Computed values

- (101)-oriented α-cristobalite SiO₂ with 4.9 single surface silanol groups per square nanometer, etch step (*O)3Si(SH) + HF(g) → (*O)3SiF + H2S(g) (HF replacing SH), 1.63 nm² cell: RPBE//r²SCAN+rVV10 (remark: r2SCAN+rVV10 missed its lab check on barriers) activation energy from the adsorbed state 1.53 eV, E(TS) − E(separated reactants) 1.19 eV, activation energy of the reverse reaction starting from the adsorbed products 2.05 eV
- Ru2Si (space group Pnma), 0.2 at.% excess Si: r²SCAN + dilute-defect thermodynamics (remark: this method missed its lab check on diffusion in compounds; a lower path may exist) Arrhenius activation energy of Db for the Ru antisite-vacancy pair at 300 °C, including defect formation and migration 8.61 eV, Arrhenius activation energy of Db for the Si antisite-vacancy pair at 300 °C, including defect formation and migration 2.12 eV, Q2V,eff (∥ b, 300 °C), E_f,2V + Em,2V 5.87 eV, apparent activation energy for b-axis diffusion at 300 °C, Si interstitial mechanism, formation plus migration 3.06 eV
- the reaction Ir(cod)* + O* → Ir(cyclo[CCH2CH2CHCHCH2CH2CH])* + OH* on Ir(211), cod: 1,5-cyclooctadiene: RPBE//rev-vdW-DF2 (remark: this method puts whole depositions too far uphill) reaction energy relative to isolated adsorbed species, without coadsorbate interactions -0.29 eV
- alpha-GaN, cobalt atom occupying a gallium lattice site (Co_Ga), charge -1, spin 3/2, about C3v symmetry, nucleus: Co with 4 N at 2.02 to 2.03 Å, part of the defect and with the most spin: PBEsol on HSE06 geometries (remark: not checked against measurements) ⁵⁹Co nuclear quadrupole coupling constant -5.05 MHz
- the aqueous cleavage of the Si-O bond of Si(CH3)(OH)2-OSi(OH)3 (a cluster model of a low-k organosilicate) by HF, 3 further explicit waters, etchant at 1 mol/L, associative path: LC-ωPBE-D3(BJ)/SMD//B3LYP-D4 (remark: this method missed its lab check; the change with temperature is unreliable) log10 of the per-bond transition state theory rate in s⁻¹ at 80 °C in 1 M etchant -0.2
- clean Mo(110) surface, reaction Ru(tmm)(CO)3 → Ru(tmm)(CO)2* + CO* (Ru(tmm)(CO)3 = tricarbonyl(trimethylenemethane)ruthenium), 1.12 nm² cell: optB88-vdW//r²SCAN+rVV10 (remark: not checked against measurements) annealed-surface reaction energy, separated reactants to adsorbed products -4.98 eV
- t-HfO₂:Ba (P42/nmc) with 3.12% Ba on the cation sublattice and 1.56% charge-compensating V_O on the O sublattice, clamped to the polar phase's (001) plane at +2% biaxial strain, in its own lowest orientation, one quasi-random Hf31BaO63 cell: r²SCAN+rVV10 (remark: the tetragonal cell is distorted, and is tetragonal only on average) ρ 10.022 g/cm3, effective polar vibrational mode frequency 217 cm^-1
- baddeleyite (ZrO₂), vacant zirconium site (Vac_Zr), net spin 1 μB at charge -1 and 0 μB at charge -2, in a metastable form at charge -1: DFT-HSE06 (remark: one charge is never the lowest (negative U)) (-/2-) charge transition level above the VBM 2.07 eV, (-/2-) charge transition level below the CBM 3.22 eV
- bare Cu(100) surface, ordered monolayer of the thiol C10H5F17S (R-SH → RS* + ½ H2, R = 1H,1H,2H,2H-perfluorodecyl), 3.16 molecules per nm², 1 per cell: rev-vdW-DF2 (remark: this kind of calculation missed its lab check; without the metal adatoms that real thiolates bind; such changes were mostly too negative) work function change upon coating 0.17 eV
- clean W(110) surface, tetrakis(dimethylamido)hafnium adsorbed on a full inhibitor layer of C6H6 (bound by C6H6 → C6H5* + ½ H2; 2.7 per nm²), 1.48 nm² cell, gas at 10 Pa: transition-state theory on r²SCAN+rVV10 (remark: not checked against measurements; with estimated vibrations) log10 of the equilibrium fractional coverage by the intact molecule at 250 °C, ignoring reactions -6.9
- the reaction CO2* → CO* + O* on Rh(211) precovered with 15.0 O per nm², 1.07 nm² cell: optB88-vdW//rev-vdW-DF2 (remark: the same calculation in rev-vdW-DF2 missed its lab check on clean surfaces' barriers; the barrier may be too high, as the path starts above the reactants' lowest state; the layer rearranges into a higher form than its reference, and a lower one may exist; the search may have missed a lower arrangement of the layer) transition-state energy referenced to the vapor-phase reactant 2.34 eV
- a shorted capacitor of tetragonal (P4mm) PbTiO3 (001) between SrO-ended SrRuO3(001) electrodes, 21 cation planes thick, ending in TiO2, cubic perovskite SrRuO3 strained to fit the film, abrupt single-domain model: r²SCAN+rVV10 (remark: not checked against measurements; sensitive to spin; carriers spilled into the film in r2SCAN+rVV10, so barriers and fields reflect a pinned band edge, not the interface) mid-film electric displacement 50.6 μC/cm2
- chlorinated monoclinic HfO2(-111), with 9.2 Cl per nm², reaction Hf(Me2amd)* + 3 Cl* → Hf vacancy + HfCl3(Me2amd)(g) (Me2amd = N,N'-dimethylacetamidinate) at a top Hf atom (originally bonded to 4 O and 3 Cl), 1.31 nm² cell: ωB97M-V//r²SCAN+rVV10 (remark: not checked against measurements; includes the strain of a crowded layer; may include a rearrangement of the surface) ΔE_des of the etch product 2.47 eV
- an adlayer of NH on Al/Co-terminated CoAl(110), 0.91 nm² cell: rev-vdW-DF2 work function at a coverage of 1.1 per nm² 4.75 eV, mean net charge per adsorbate from Bader analysis, coverage 1.1 per nm² -1.06 e, work function at a coverage of 4.4 per nm² 4.04 eV, mean net charge per adsorbate from Bader analysis, coverage 4.4 per nm² -1.07 e, work function at a coverage of 6.6 per nm² 3.53 eV, mean net charge per adsorbate from Bader analysis, coverage 6.6 per nm² -1.16 e
- bare TiN(100) surface, reaction WF6 → WF5* + F* at a full inhibitor layer of butanethiol (bound by BuSH → C4H9S* + ½ H2; 5.6 per nm²), 1.78 nm² cell, gas at 10 Pa: transition-state theory on optB88-vdW//r²SCAN+rVV10 (remark: not checked against measurements; an unconfirmed saddle; other bonds change too; the inhibitors move aside, over an unknown barrier; the reference layer relaxed to a lower form; with estimated vibrations) lg(k_rev/s⁻¹), T = 400 °C 0.8
- amorphous carbon-doped silicon oxide (SiCOH) with a methyl/Si molar ratio of unity (represented by Si₂₂C₂₂O₃₃H₆₆), reaction Si-CH3 + HCl → Si-Cl + CH4 of one molecule with one Si-CH3 bond, at one 1.84 Å bond picked as typical, with the attacked Si bonded to 3 O and 1 C, and the leaving C to 3 H and 1 Si at angles of 111°, 111° and 111° to the bond, in the product: r²SCAN+rVV10 (remark: the glass is a bond-switching model) distance from the molecule-derived Cl to the attacked Si site 2.05 Å
- asymmetrical [110] tilt boundary (0 0 1)∥(2̄ 2 1) (70.5° misorientation) in NiAl with the CsCl structure: r²SCAN + Landauer transport (remark: this method missed its lab check on pure metals' clean boundaries) specific resistance 0.730 fΩ m², mean electron reflectivity seen from the (0 0 1) grain 40.3 %, mean electron reflectivity seen from the (2̄ 2 1) grain 45.0 %, Landauer conductance per unit area 0.5839 ×10¹⁵ S/m²
- amorphous WO₃ with an OH density of 4.1 nm⁻², as a model of native W oxide, reaction O-H* + Ru(dmpd)2 → O-Ru(dmpd)* + Hdmpd (Ru(dmpd)2 = bis(2,4-dimethylpentadienyl)ruthenium), 1.46 nm² cell, gas at 10 Pa: transition-state theory on HSE06-D3(BJ)//r²SCAN+rVV10 (remark: r2SCAN+rVV10 missed its lab check on sticking probabilities; a lower path may exist; one patch of a glass that a learned potential made; the saddle may be that of another motion) log10 of the net rate per site in s⁻¹ at 150 °C, ignoring competing reactions 4.2, log10 of the net rate per site in s⁻¹ at 250 °C, ignoring competing reactions 4.1, log10 of the net rate per site in s⁻¹ at 350 °C, ignoring competing reactions 4.1, log10 of the net rate per site in s⁻¹ at 450 °C, ignoring competing reactions 4.1
- low-density a-InGaZnO₄ model with ρ = 5.53 g·cm⁻³, Zn atom (bonded to 4 O and 1 H; to 4 O without the defect; 2.19 Å from the defect) at interstitial H (charge -1; as H on metal; nearest metals Zn at 1.7 Å, Ga at 1.8 Å, Zn at 2.2 Å, Ga at 2.9 Å and Ga at 3.1 Å): LAK on r²SCAN geometries (remark: such values missed their lab check; a learned potential made the glass; usually not the lowest form at this charge) ⁶⁷Zn C_Q 9.3 MHz
- sinoite (Si₂N₂O), oxygen–vacancy defect pair (O_N–Vac_Si), charge -3, C1 symmetry: PBEsol at r²SCAN's lattice average O–Si bond length over 2 bonds to the defect O 1.610 Å
- amorphous In-Ga-Zn oxide (In:Ga:Zn = 4:2:3), O atom (bonded to 4 In; 3.19 Å from the defect) at interstitial H (charge +1; as a hydroxyl; nearest metals In at 2.6 Å, In at 2.6 Å, In at 2.7 Å, Ga at 2.8 Å and In at 3.0 Å): DFT-r2SCAN (remark: such values missed their lab check; a learned potential made the glass) nuclear quadrupole coupling constant C_Q of ¹⁷O 2.86 MHz, EFG asymmetry parameter η 0.49
- Ga-doped zinc-blende Al₀.₈₃Sc₀.₁₇N (16.7% of cations replaced), stress-free, one quasi-random Al32Sc8Ga8N48 cell: r²SCAN+rVV10 average Bader charge per Al atom 2.49 e, average Bader charge per Sc atom 1.87 e, average Bader charge per Ga atom 1.62 e, average Bader charge per N atom -2.24 e
- fourth transition state in the aqueous cleavage of the Ge-O bond of Ge(OH)2F-OSiH3 (a cluster model of SiGe's oxide) by HF, 3 further explicit waters, etchant at 1 mol/L, associative path; at this point: H transfer: ωB97M-V/SMD//B3LYP-D4 Wiberg bond order between the central Ge and the leaving O 0.46, intrinsic atomic orbital partial charge on the central germanium atom 1.77 e, IAO charge on the leaving O -0.89 e
- isolated neutral Pd–Te diatomic system, lowest electronic state found: scalar-relativistic r²SCAN ε_HOMO(R = 0.8 Å) -5.77 eV, ε_HOMO(R = 0.9 Å) -5.70 eV, ε_HOMO(R = 1 Å) -6.15 eV, ε_HOMO(R = 1.1 Å) -5.78 eV, ε_HOMO(R = 1.2 Å) -5.23 eV, ε_HOMO(R = 1.3 Å) -4.91 eV